Calculated properties

Mo<sub>3</sub>S<sub>5</sub>Se (P3m1, #156), tantalum substituting for molybdenum (site 2 of 3), 1/12 substitution by r2SCAN+rVV10 -> calculated gap between filled and empty levels 0.000 eV
Ti<sub>4</sub>AlN<sub>3</sub> MAX phase, carbon substituting for nitrogen (site 1 of 2), doped with 4.17% carbon by hybrid DFT (HSE06) -> calculated gap between filled and empty levels 0.000 eV